First-principles data

| Crystal | Space group | System | Method | Result | measured |
|---|---|---|---|---|---|
| TiNbNiAl5 | P2 | - | DFT-r2SCAN | density 4.606 g/cm³; mean NN distance 2.664 Å; a-axis length 4.938 Å; b 5.379 Å; cell parameter along the c axis 4.989 Å; β (conventional cell) 114.5 deg | - |
| CGe2Si5 | Pmm2 | - | DFT-r2SCAN | density 3.462 g/cm³; mean NN distance 2.235 Å; a-axis length 3.679 Å; b 3.687 Å; cell parameter along the c axis 10.53 Å; average C-site bond length (4 nearest neighbors) 2.087 Å | - |
| Ca3ZnO | Pm-3m | (110) biaxial strain, ε = -1% | DFT-r2SCAN | density 3.064 g/cm³; mean NN distance 2.582 Å; minimum first-shell distance around O 2.378 Å; longest center-to-vertex distance in the O coordination polyhedron 2.397 Å; out-of-plane strain normal to (110) 0.579 % | - |
| Ni5Ir | P4/mmm | - | DFT-r2SCAN | density 11.83 g/cm³; mean NN distance 2.477 Å; a-axis length 2.562 Å; cell parameter along the c axis 10.38 Å; average Ni-site bond length (12 nearest neighbors) 2.513 Å | - |
| Pu4BiN3 | Pm-3m | - | DFT-PBEsol | density 12.96 g/cm³; mean NN distance 2.699 Å; a-axis length 5.398 Å; average N-site bond length (6 nearest neighbors) 2.699 Å | - |
| RbVN2 | Fd-3m | - | DFT-PBEsol | density 3.916 g/cm³; mean NN distance 2.190 Å; a-axis length 8.231 Å; average Rb-site bond length (20 nearest neighbors) 3.473 Å | - |
| KNdO2 | R-3m | - | DFT-PBEsol | density 5.292 g/cm³; mean NN distance 2.474 Å; a-axis length 3.557 Å; cell parameter along the c axis 18.50 Å; average K-site bond length (6 nearest neighbors) 2.806 Å | density = 5.15 g/cm³ (α-NaFeO2 type, powder, directly measured, not X-ray density), a = 3.59, c = 18.65 Å (α-NaFeO2 type, X-ray powder diffraction) |
| Pb2SnS3 | Pmmn | - | DFT-PBEsol | density 6.950 g/cm³; mean NN distance 2.842 Å; a-axis length 4.127 Å; b 12.39 Å; cell parameter along the c axis 5.881 Å; minimum pair distance r_min around Pb sites 2.905 Å | - |
| Pd3WSe5 | R3 | - | DFT-r2SCAN | density 8.621 g/cm³; mean NN distance 2.485 Å; a-axis length 6.646 Å; cell parameter along the c axis 13.57 Å; average W-site bond length (3 nearest neighbors) 2.393 Å | - |
| InBPSb | P3m1 | - | DFT-r2SCAN | density 5.287 g/cm³; mean NN distance 2.208 Å; a-axis length 3.902 Å; cell parameter along the c axis 6.628 Å; average B-site bond length (4 nearest neighbors) 2.279 Å | - |
| BiScO3 (bismuth scandate) | R3c | - | DFT-PBEsol | density 7.420 g/cm³; mean NN distance 2.106 Å; a-axis length 5.718 Å; cell parameter along the c axis 14.32 Å; average Sc-site bond length (6 nearest neighbors) 2.117 Å | - |
| Pt4GeS4Se | R3m | - | DFT-r2SCAN | density 10.55 g/cm³; mean NN distance 2.533 Å; a-axis length 3.643 Å; cell parameter along the c axis 43.55 Å; average Pt-site bond length (6 nearest neighbors) 2.530 Å | - |
| SrNi3O4 | Pm-3n | - | DFT-r2SCAN | density 6.405 g/cm³; mean NN distance 2.013 Å; a-axis length 5.539 Å; average Sr-site bond length (8 nearest neighbors) 2.398 Å | - |
| Au2Al | C2/c | - | DFT-r2SCAN | density 13.84 g/cm³; mean NN distance 2.562 Å; a-axis length 8.534 Å; b 5.020 Å; cell parameter along the c axis 5.646 Å; β (conventional cell) 123.4 deg | - |
| CaIn2GeCl6 | R3 | - | DFT-HSE06 | density 3.080 g/cm³; mean NN distance 2.790 Å; a-axis length 7.494 Å; cell parameter along the c axis 18.46 Å; average Ge-site bond length (6 nearest neighbors) 2.676 Å | - |
| Li8Zn | I4/mmm | - | DFT-r2SCAN | density 1.235 g/cm³; mean NN distance 2.782 Å; a-axis length 8.705 Å; cell parameter along the c axis 4.292 Å; average Zn-site bond length (12 nearest neighbors) 2.866 Å | - |